First-principles data

1. manganese aluminum (MnAl) (Pm-3m), (110) surface, film 10.3 angstroms in thickness: HSE net magnetization 1.91 μB/atom
2. SnSi7C2Ge6 (Imm2), neutral Sn-on-Si antisite (next to 2 C and 2 Ge), 32-atom supercell, referenced to the pure elements: GGA-PBEsol ΔE_f -0.64 eV
3. Ag6ZnGa (P4/mmm), Cd substituting for Ga, 1 in 4: r²SCAN average DOS within approximately ±0.4 eV of the Fermi level 0.281 states/eV per atom
4. Al2PtSrSi (100) surface (I4mm), film 6.3 angstroms in thickness: r²SCAN E_surf 1.19 J m-2
5. Rh3Zr3Hf2 (100) surface (Immm), film 5.1 angstroms in thickness: PET-MAD-S 1.6 (machine-learned potential) E_surf 2.40 J m-2
6. TiTe (P4/nmm), sheet, 2 layers: r2SCAN+D3(BJ) cleavage energy 0.67 J m-2
7. ZnAu2PtSc4 (11-20) surface (R-3m), film 9.4 angstroms in thickness: r2SCAN+SOC calculated electronic band gap 0.00 eV
8. Rh3Zn2Sb (P-3m1), (11-20) surface, 8.7 Å film: r²SCAN average DOS within approximately ±0.2 eV of the Fermi level 0.457 states/eV per atom
9. PdPt2Ca4 (10-11) surface (R-3m), film 8.3 angstroms in thickness: HSE electron work function 2.48 eV
10. LiCNS (Pnma), neutral missing S atom, 32-atom supercell, referenced to the pure elements: GGA-PBEsol ΔE_f 1.35 eV
11. IrTaTi2 (110) surface (P4/mmm), film 6.5 angstroms in thickness: LDA (remark: doubtful: it includes the strain energy of another functional's geometry) E_surf 2.64 J m-2
12. chalcopyrite CuInS2 (I-42d), Be substituting for Cu, 1 in 8: r2SCAN+D3(BJ)-ATM substitution energy 0.04 eV
13. Sc3InGaN5 (R3m), neutral N vacancy (site 4 of 5), 40-atom cell, from the pure elements: r²SCAN ΔE_f 2.92 eV
14. SnSi15 (P3m1), neutral missing Si atom (site 9 of 15), 64-atom cell, Si-rich growth conditions: TM (remark: doubtful: it includes the strain energy of another functional's geometry) ΔE_f 3.23 eV
15. Li3BiO4 (I-43m): HSE calculated electronic band gap 2.92 eV
16. SnHgAs2 (I-42d), substitutional Sb on the Sn site, sublattice concentration 1/8: r²SCAN substitution energy 0.99 eV
17. Pb8Au3AgCa4 (I-42m): GGA-PBEsol average DOS within approximately ±0.4 eV of the Fermi level 0.464 states/eV per atom, highest Γ-point phonon frequency of the simulation cell 178.4 cm^-1, enthalpy of mixing ΔH_mix from the P4/nmm end members CaAgPb2 and CaAuPb2 -1.176 meV/atom
18. SnRu6Hf5 (Immm), neutral missing Hf atom (site 3 of 3), 24 atoms per supercell: GGA-PBEsol average DOS within approximately ±0.4 eV of the Fermi level 0.544 states/eV per atom
19. BaAgAlH6 (F-43m): r²SCAN average DOS within approximately ±0.4 eV of the Fermi level 0.041 states/eV per atom
20. NiY5Te4 (I4/m): r²SCAN average DOS within approximately ±0.4 eV of the Fermi level 0.637 states/eV per atom
21. M'-type yttrium tantalate, substitutional Rh on the Y site, sublattice concentration 1/4: PET-MAD-S 1.6 (machine-learned potential) substitution energy 9.47 eV
22. gamma-gallium selenide (R3m), substitutional Zn on the Se site (site 2 of 2), sublattice concentration 1/14: LDA (remark: doubtful: it includes the strain energy of another functional's geometry) substitution energy 3.53 eV
23. LaSF (P4/nmm), Br substituting for F, 25% Br: HSE calculated largest eigenvalue gap in the neighborhood of the Fermi level 2.249 eV, calculated HOMO-LUMO energy gap ΔE_HL 2.249 eV; vs lab value: undoped LaSF (tetragonal, PbFCl type, P4/nmm): optical gap = 3.0 eV (diffuse reflectance)
24. beta-lithium orthotantalate, substitutional Pt on the Li site (site 3 of 3), sublattice concentration 1/12: r²SCAN total spin moment m_s of the cell 1 Bohr magnetons, highest spin moment of any atom 0.631 Bohr magnetons